DFT results

PtNi3Al4 (Cmmm), (100) surface, 14.6 Å film by DFT (PBEsol) => density of states within about 0.2 eV of the Fermi level 0.450 states/eV per atom
K4 P2 Zn1 (R3̄m), (112̄0) surface plane, d_slab = 11.3 Å by LAK => ionization energy 2.82 eV